Calculated properties

At the r2SCAN+rVV10 level, KNa2Sn2Cl7 (potassium sodium tin chloride) (space group Imm2) shows a magnitude of the Na quadrupole coupling constant of 0.672 MHz, a highest nuclear quadrupole resonance frequency of sodium of 0.348 MHz, a principal component of the electric field gradient at the tin site of -8.14 ×10²¹ V/m² and a Sn quadrupolar asymmetry parameter η_Q of 0.02.